## ZrNb2MoB4 (space group R-3m), on the lattice of ZrNb2MoC4
r²SCAN results
calculated band gap: 0.00 eV

## CH3N3O2Se (space group P-1)
rVV10 results
calculated band gap: 2.87 eV

## CoAsS (space group Pmn21, No. 31), starting from the P21 structure
HSEsol results
calculated band gap: 0.66 eV
lab value: CoAsS (cobaltite, Pca21): band gap = 0.5 eV

## MnPd (space group P4/mmm, No. 123)
GGA-PBEsol results
net moment: 0.00 μB/atom

## CaRhCoP2 (space group I-4m2, No. 119), under 12 GPa pressure
r²SCAN results
change in volume: -7.732 %

## AsS2 (space group C2/m, No. 12)
r²SCAN+D3(BJ) results
hole mass (harmonic mean over directions): 0.411 m_e

## Hf3NbFe4 (space group P4/mmm, No. 123)
PBEsol+DMFT results
largest lasting moment of a d shell in the paramagnet: 0.512 μB
largest instantaneous moment of a d shell: 1.755 μB
mass enhancement of the quasiparticles: 1.639

## Mg2ZnHgSe4 (space group Cm, No. 8), -1% uniaxial deformation along [100]
BEEF-vdW results
energy relative to the unstrained cell: 0.507 meV/atom
uniaxial stress, positive in tension: -0.577 GPa

## CoPt3 (space group Cmmm)
optPBE-vdW results
remark: doubtful: it includes the strain energy of another functional's geometry
energy of formation: 0.00 eV/atom

## C3H6S (space group P21/c, No. 14), under 3 GPa pressure
HISS results
calculated band gap: 3.23 eV

## CaMg2Ir (space group Cmcm, No. 63), -1% (001) biaxial strain
GGA-PBEsol results
volume: 21.4 Å³/atom

## Sc4RhNi2Zn (space group R-3m)
SevenNet-0 (machine-learned potential) results
elastic constant C44: 17.79 GPa
Poisson's ratio (Hill average): 0.413
longitudinal speed of sound in a polycrystal: 4.555 km/s
transverse speed of sound in a polycrystal: 1.752 km/s
elastic Debye temperature: 230.4 K

## WTa3S7Te (space group Pm, No. 6)
MS-B86bl results
remark: doubtful: it includes the strain energy of another functional's geometry
energy of formation: -0.80 eV/atom

## ScTaMoIr (space group F-43m, No. 216)
PET-OMat-S (machine-learned potential) results
remark: without LO-TO splitting
top optical phonon: 264 cm-1

## ZrRh5 (space group Cmmm)
r²SCAN results
energy of formation: -0.46 eV/atom

## PbTiTeO6 (space group P-6c2)
GGA-PBEsol results
static permittivity: 25.2

## Ga2S2Te (space group I41md, No. 109), -0.5% uniaxial deformation along [100]
r²SCAN results
energy relative to the unstrained cell: 0.168 meV/atom
uniaxial stress, positive in tension: -0.310 GPa

## Al5BP6 (space group C2/m, No. 12)
SevenNet-0 (machine-learned potential) results
volume: 15.3 Å³/atom

## InAl4As4Sb (space group R3m, No. 160), -0.5% (0001) biaxial strain
GGA-PBEsol results
mean electron mass: 0.08 m_e

## SrCuSF (space group P4/nmm, No. 129), uniaxial strain ∥ [001]: -3.6%, transverse dimensions constant
r²SCAN results
median energy of the optical transitions: 6.906 eV
energy relative to the unstrained cell: 7.959 meV/atom
uniaxial stress, positive in tension: -3.948 GPa

## C4Br4S3 (space group P-1, No. 2), keeping the C4Cl4S3 lattice
rVV10 results
bulk modulus: 29 GPa

## Nb3TiB2Sn2 (space group P3m1, No. 156), keeping the Nb3TiC2Sn2 lattice
PET-OMAD-S (machine-learned potential) results
elastic constant C44: 119.9 GPa
Poisson's ratio (Hill average): 0.280
longitudinal speed of sound in a polycrystal: 5.955 km/s
transverse speed of sound in a polycrystal: 3.293 km/s
elastic Debye temperature: 440.2 K

## CdF2 (space group Pnma)
r²SCAN results
remark: doubtful
hole mass (harmonic mean over directions): 5.362 m_e

## SrIr3Ga2 (space group P6/mmm), +1.12% shear strain between [1-100] and [11-20]
r²SCAN results
remark: doubtful
density of states within about 0.2 eV of the Fermi level: 0.464 states/eV per atom

## C24H18N6 (space group P-1, No. 2), under biaxial strain of +2.4% in the (010) plane, other dimensions fixed
r²SCAN+rVV10 results
calculated smallest direct gap: 0.269 eV

## Pb4Ge3Sn (space group Cmm2, No. 35), +2% (100) biaxial strain
r²SCAN results
density of states within about 0.2 eV of the Fermi level: 0.288 states/eV per atom
mean in-plane stress, positive in tension: 0.944 GPa

## Cr3AgSe8 (space group C2/m, No. 12), ↑↓↑↓ spin stacking of (010) planes
r²SCAN+rVV10 results
remark: doubtful: it includes the strain energy of another functional's geometry
energy relative to the ferromagnetic start: 44.46 meV per Cr atom

## FrK2AgAu2Sb2 (space group C2/m)
r²SCAN0 results
onset of strong absorption (10 per μm): 2.820 eV
reflectance at 589 nm: 26.10 %
refractive index at 589 nm: 3.089
extinction coefficient at 589 nm: 0.004
refractive index at 193 nm: 1.236
extinction coefficient at 193 nm: 1.541

## BaMgZn2 (space group R3m, No. 160), uniaxial strain ∥ [0001]: +2%, transverse dimensions constant
HSE results
calculated band gap: 0.00 eV

## ZrMnGe (space group P-62m, No. 189), keeping the TaMnGe lattice
PBEsol+DMFT results
calculated band gap: 0.00 eV

## TiAu4 (space group I4/m, No. 87), +2% (001) biaxial strain
HSEsol results
volume: 16.5 Å³/atom

## YGeSi (space group Cmcm, No. 63)
r²SCAN results
remark: without LO-TO splitting
top optical phonon: 443 cm-1